- TiBa2PoO6 in R-3: DFT (r2SCAN) largest principal effective mass of holes 0.43 m₀, energy separation between the highest and second-highest valence bands at the VBM k-point 1.60 eV, minimum energy separation to the next conduction band for states near the CBM 0.07 eV, smallest energy separation to the next band among states near the valence band maximum 1.41 eV
- ordered GaPSe0.75S3.25 in P1: r2SCAN+rVV10 largest principal effective mass of holes 1.49 m₀, energy separation between the highest and second-highest valence bands at the VBM k-point 0.15 eV, minimum energy separation to the next conduction band for states near the CBM 0.32 eV, smallest energy separation to the next band among states near the valence band maximum 0.08 eV, magnitude of the exchange splitting of the conduction band edge 0.00 eV, energy separation between the VBM and the opposite-spin valence band edge 0.00 eV
- 2H-NbLiS2: r2SCAN+rVV10 largest principal effective mass of holes 0.63 m₀, energy separation between the highest and second-highest valence bands at the VBM k-point 1.01 eV, minimum energy separation to the next conduction band for states near the CBM 0.48 eV, smallest energy separation to the next band among states near the valence band maximum 0.67 eV
- Cd2CuI5 in P21/m: r2SCAN+rVV10 (remark: or more) largest principal effective mass of holes 50 m₀
- chalcopyrite cadmium tin phosphide in I-42d: DFT (r2SCAN) largest principal effective mass of holes 0.46 m₀, energy separation between the highest and second-highest valence bands at the VBM k-point 0.11 eV, minimum energy separation to the next conduction band for states near the CBM 0.92 eV, smallest energy separation to the next band among states near the valence band maximum 0.05 eV, mean effective mass m* of the heavier charge carrier 0.40 m₀
- CaRbSb in P4/nmm: DFT (r2SCAN) largest principal effective mass of holes 31.43 m₀, energy separation between the highest and second-highest valence bands at the VBM k-point 0.24 eV, minimum energy separation to the next conduction band for states near the CBM 0.00 eV, smallest energy separation to the next band among states near the valence band maximum 0.02 eV, mean effective mass m* of the heavier charge carrier 3.14 m₀
- Ca5P8 in C2/m: DFT (r2SCAN) largest principal effective mass of holes 3.00 m₀, energy separation between the highest and second-highest valence bands at the VBM k-point 0.39 eV, minimum energy separation to the next conduction band for states near the CBM 0.38 eV, smallest energy separation to the next band among states near the valence band maximum 0.21 eV, mean effective mass m* of the heavier charge carrier 0.76 m₀
- scandium oxyiodide in P4/nmm: r2SCAN+rVV10 largest principal effective mass of holes 7.18 m₀, energy separation between the highest and second-highest valence bands at the VBM k-point 0.16 eV, minimum energy separation to the next conduction band for states near the CBM 0.00 eV, smallest energy separation to the next band among states near the valence band maximum 0.00 eV, magnitude of the exchange splitting of the conduction band edge 0.00 eV, energy separation between the VBM and the opposite-spin valence band edge 0.00 eV
- K2Ti(BO3)2 in R-3m: DFT (r2SCAN) largest principal effective mass of holes 44.73 m₀, energy separation between the highest and second-highest valence bands at the VBM k-point 0.48 eV, minimum energy separation to the next conduction band for states near the CBM 0.45 eV, smallest energy separation to the next band among states near the valence band maximum 0.41 eV
- AgPt2Se3 in P-3m1: r2SCAN+rVV10 largest principal effective mass of holes 1.04 m₀, energy separation between the highest and second-highest valence bands at the VBM k-point 0.54 eV, minimum energy separation to the next conduction band for states near the CBM 1.24 eV, smallest energy separation to the next band among states near the valence band maximum 0.19 eV, mean effective mass m* of the heavier charge carrier 0.85 m₀, electron–hole directional contrast 2.0
- AlInO3 in R3c: DFT (r2SCAN) largest principal effective mass of holes 3.18 m₀, energy separation between the highest and second-highest valence bands at the VBM k-point 0.00 eV, minimum energy separation to the next conduction band for states near the CBM 2.08 eV, smallest energy separation to the next band among states near the valence band maximum 0.00 eV
- RhTeI in C2/m: r2SCAN+rVV10 largest principal effective mass of holes 1.68 m₀, energy separation between the highest and second-highest valence bands at the VBM k-point 0.47 eV, minimum energy separation to the next conduction band for states near the CBM 0.26 eV, smallest energy separation to the next band among states near the valence band maximum 0.08 eV, mean in-plane effective mass of holes m_h* 1.24 m₀
- Hg3Te2Cl2 in I213: r2SCAN+rVV10 largest principal effective mass of holes 2.24 m₀, energy separation between the highest and second-highest valence bands at the VBM k-point 0.11 eV, minimum energy separation to the next conduction band for states near the CBM 0.00 eV, smallest energy separation to the next band among states near the valence band maximum 0.01 eV, maximum electron or hole effective mass over all directions 2.24 m₀, greater of the density-of-states masses m_de and m_dh 8.93 m₀
- sodium zirconate in C2/c: r2SCAN+rVV10 largest principal effective mass of holes 5.22 m₀, energy separation between the highest and second-highest valence bands at the VBM k-point 0.09 eV, minimum energy separation to the next conduction band for states near the CBM 0.13 eV, smallest energy separation to the next band among states near the valence band maximum 0.00 eV, magnitude of the exchange splitting of the conduction band edge 0.00 eV, energy separation between the VBM and the opposite-spin valence band edge 0.00 eV
- VAg5S4Cl2 in Amm2: r2SCAN+rVV10 largest principal effective mass of holes 2.42 m₀, energy separation between the highest and second-highest valence bands at the VBM k-point 0.27 eV, minimum energy separation to the next conduction band for states near the CBM 0.19 eV, smallest energy separation to the next band among states near the valence band maximum 0.09 eV, mean effective mass m* of the heavier charge carrier 0.71 m₀, electron–hole directional contrast 3.1
- iron metagermanate in P-1: DFT (r2SCAN) largest principal effective mass of holes 5.08 m₀, energy separation between the highest and second-highest valence bands at the VBM k-point 0.91 eV, minimum energy separation to the next conduction band for states near the CBM 0.08 eV, smallest energy separation to the next band among states near the valence band maximum 0.81 eV
- PbGeO3 in R-3: r2SCAN+rVV10 largest principal effective mass of holes 1.11 m₀, energy separation between the highest and second-highest valence bands at the VBM k-point 1.06 eV, minimum energy separation to the next conduction band for states near the CBM 0.92 eV, smallest energy separation to the next band among states near the valence band maximum 0.90 eV
- CrNaGeS4 in Pm: DFT (r2SCAN) (remark: or more) largest principal effective mass of holes 50 m₀
- beta-indium monoselenide in P63/mmc: r2SCAN+rVV10 largest principal effective mass of holes 1.74 m₀, energy separation between the highest and second-highest valence bands at the VBM k-point 1.17 eV, minimum energy separation to the next conduction band for states near the CBM 1.03 eV, smallest energy separation to the next band among states near the valence band maximum 0.99 eV, magnitude of the exchange splitting of the conduction band edge 0.00 eV, energy separation between the VBM and the opposite-spin valence band edge 0.00 eV [expt.: InSe (hexagonal): hole mass = 0.5 m_e (in the basal plane)]
- ThAc2O4Te in P4/mmm: DFT (r2SCAN) largest principal effective mass of holes 15.15 m₀, energy separation between the highest and second-highest valence bands at the VBM k-point 0.00 eV, minimum energy separation to the next conduction band for states near the CBM 0.47 eV, smallest energy separation to the next band among states near the valence band maximum 0.00 eV, magnitude of the exchange splitting of the conduction band edge 0.00 eV, energy separation between the VBM and the opposite-spin valence band edge 0.00 eV
- Sn2BaSeI4 in I4/mcm: r2SCAN+rVV10 largest principal effective mass of holes 33.28 m₀, energy separation between the highest and second-highest valence bands at the VBM k-point 0.00 eV, minimum energy separation to the next conduction band for states near the CBM 0.10 eV, smallest energy separation to the next band among states near the valence band maximum 0.00 eV
- GaGeSe in P-3m1: DFT (r2SCAN) largest principal effective mass of holes 0.79 m₀, energy separation between the highest and second-highest valence bands at the VBM k-point 0.01 eV, minimum energy separation to the next conduction band for states near the CBM 1.15 eV, smallest energy separation to the next band among states near the valence band maximum 0.00 eV, average in-plane electron effective mass (r2SCAN) 0.13 m₀
- SmSI in R-3m: DFT (r2SCAN) largest principal effective mass of holes 1.23 m₀, density of states effective mass of holes m_dh 0.90 m₀, energy separation between the highest and second-highest valence bands at the VBM k-point 0.64 eV, smallest energy separation to the next band among states near the valence band maximum 0.54 eV
- Tl2ZrB2O6 in R-3m: DFT (r2SCAN) (remark: or more) largest principal effective mass of holes 50 m₀